According to a mean-field microkinetic model on rev-vdW-DF2 (worse than guessing on published processes), [RhCl(PF3)2]2 + Si2H6 thermal ALD of Rh on an Rh(100) substrate (doses: 10 Pa for 2 s then 100 Pa for 10 s, with 5 s purges) (remark: this model missed its lab check; some by-products' volatility is assumed; by-products leave only because the model's crowding weakens their binding; self-limited growth, with solid Rh2Si favoured) has a net Rh loading per cycle at T = 200 °C of 27 atoms/nm², a net Rh loading per cycle at T = 300 °C of 25 atoms/nm² and a net Rh loading per cycle at T = 400 °C of 27 atoms/nm².